First-principles data

TiVO4 in P-42_1m was studied in DFT-PBEsol, where its cell length a equals 4.571 angstrom, its cell parameter along the c axis equals 5.784 angstrom, its mass density equals 4.473 g/cm³, its average nearest-neighbor distance equals 1.901 angstrom, its shortest V nearest-neighbour distance equals 1.878 angstrom and its distance from vanadium to the furthest atom in its first coordination sphere equals 1.943 angstrom.

Within DFT-PBE, ZrTi2Si2Ge in Cmmm (at 5 GPa) is found to have a distance from zirconium to the furthest atom in its first coordination sphere of 3.000 angstrom and a volumetric change of -4.238 %.

WMo3Ni4 in P-6m2 was studied in WC, where its DOS within ~0.2 eV of EF equals 1.015 states/eV per atom.

PdAuSn4Sb4 in C222 ([010] axis strained uniaxially by +1.2%) was studied in MACE-MPA-0 (machine-learned potential), where its average volume per atom equals 26.3 Å^3/atom.

Y2Sc3InN6 in P3m1 was studied in DFT-PBEsol, where its mass density equals 5.690 g/cm³, its average nearest-neighbor distance equals 2.295 angstrom, its cell length a equals 3.289 angstrom, its cell parameter along the c axis equals 15.94 angstrom and its mean bond length between the In site and its 6 nearest neighbours equals 2.330 angstrom.

hcp Hf in P63/mmc was studied in DFT-r2SCAN (remark: doubtful), where its ⟨vF⟩ equals 4.239 10⁵ m/s.

MoSeTe in P-6m2 (ε = +2.25% along [1-100], all other strain components zero) was studied in optB88-vdW, where its strain energy per atom equals 5.013 meV atom⁻¹ and its uniaxial tensile stress (negative in compression) equals 2.876 GPa.

titanium disulfide (TiS2) in P6_3/mmc ([0001] axis strained uniaxially by -1.5%) was studied in rVV10 (remark: without LO-TO splitting), where its highest phonon wavenumber at q = 0 (without LO–TO splitting) equals 371 cm⁻¹.

CsLaNi4As4 in C2/m was studied in DFT-PBEsol, where its cell length a equals 12.83 angstrom, its unit-cell edge length b equals 3.930 angstrom, its cell parameter along the c axis equals 7.904 angstrom, its mass density equals 7.069 g/cm³, its average nearest-neighbor distance equals 2.499 angstrom and its interaxial angle β in the conventional cell equals 108.1 °.

Ti3Ag in Pm-3m (+1% biaxial strain in the (001) plane) was studied in EAM (force field), where its strain energy per atom equals 0.635 meV atom⁻¹ and its average in-plane stress (tensile positive) equals 0.616 GPa.

K6Cl5I in Cmmm was studied in HSE06@PBE, where its calculated Eg^dir equals 5.651 eV.

Within DFT-PBEsol, SnSi11 in P-4m2 (under biaxial strain of +2% in the (001) plane) (remark: doubtful: the gap is so narrow that the bands may be crossed or inverted) is found to have a calculated Eg^dir of 0.109 eV.

Within DFT-PBEsol, an atomically thin sheet of SnPbSe2 (remark: doubtful: it includes the strain energy of another functional's geometry) is found to have a heat of formation of -0.38 eV atom⁻¹.

Within DFT-HSE06, an atomically thin sheet of SbAsSe2Te (remark: doubtful) is found to have an ionization potential of 5.59 eV.

Within optB86b-vdW, Ni2In3 in P-3m1 is found to have a DOS within ~0.2 eV of EF of 0.332 states/eV per atom.

Within DFT-PBEsol, AgAl4 in P-6m2 (under biaxial strain of +2% in the (11-20) plane) is found to have a DOS within ~0.2 eV of EF of 0.363 states/eV per atom, a strain energy per atom of 2.569 meV atom⁻¹ and an average in-plane stress (tensile positive) of 1.869 GPa.

KV6Au4 in Fddd was studied in DFT-PBE, where its heat of formation equals 0.24 eV atom⁻¹.

Within DFT-PBEsol, CoPt2NiSi2 in R3m (at 12 GPa) is found to have an average volume per atom of 13.4 Å^3/atom.

ScIn2AlN4 in Cmmm was studied in DFT-PBE, where its calculated band gap Eg equals 1.11 eV.

Within DFT-PBEsol, Ni3Sn4 in C2/m (-3% equibiaxial strain in (100), other strain components zero) is found to have a DOS within ~0.2 eV of EF of 0.358 states/eV per atom, a strain energy per atom of 29.60 meV atom⁻¹ and an average in-plane stress (tensile positive) of -9.701 GPa.

Within DFT-PBEsol, InGaO3 in R32 (under biaxial strain of +1% in the (0001) plane) is found to have a strain perpendicular to the (0001) plane of -0.923 %.

Within DFT-PBEsol, HfTa2O6 in P-3m1 is found to have a mass density of 11.59 g/cm³, an average nearest-neighbor distance of 2.122 angstrom, a cell length a of 3.581 angstrom, a cell parameter along the c axis of 8.212 angstrom and a mean bond length between the Ta site and its 8 nearest neighbours of 2.139 angstrom.

Ti3TaO8 in Immm was studied in SevenNet-l3i5 (machine-learned potential), where its bulk modulus B equals 211 GPa.

Within DFT-PBE, Ge2SnTiO6 in R3m is found to have a Debye temperature from elastic constants of 376.9 K.

Within GLLB-SC, ordered Ge0.5Si0.5O2 in Cmmm ([100] axis strained uniaxially by +2%) is found to have a hole effective mass (harmonic mean over directions) of 1.663 m₀.

Zn3PSb in Pmm2 was studied in DFT-PBEsol, where its average volume per atom equals 20.6 Å^3/atom.

Within DFT-PBE, TaW5N6 in Pm (under biaxial strain of +1.6% in the (001) plane) is found to have a DOS within ~0.4 eV of EF of 0.489 states/eV per atom, a strain energy per atom of 8.759 meV atom⁻¹ and an average in-plane stress (tensile positive) of 8.379 GPa.

Within DFT-PBEsol, CoAuPb4 in I422 is found to have a DOS within ~0.2 eV of EF of 0.845 states/eV per atom, a spin polarization near EF of -45.70 % and a largest local magnetic moment (spin contribution) of 1.440 Bohr magnetons.

TiRh2CuAl8 in Cmmm was studied in DFT-PBEsol, where its DOS within ~0.4 eV of EF equals 0.390 states/eV per atom.

ordered CuCl0.25I0.75 in Cm (applied [001]–[010] shear of +3.6%) was studied in GFN1-xTB (tight binding), where its CBM effective mass equals 0.23 m₀.

Within vdW-DF-cx, hafnium diboride (HfB2) in P6/mmm (cell parameters taken from TaB2) is found to have a calculated band gap Eg of 0.00 eV. In the lab, unstrained HfB2 (P6/mmm) shows a band gap of 0 eV (a metal, no gap).

Ba2PbSnO6 in P4/mmm was studied in DFT (LDA) (remark: doubtful), where its DOS within ~0.2 eV of EF equals 0.060 states/eV per atom.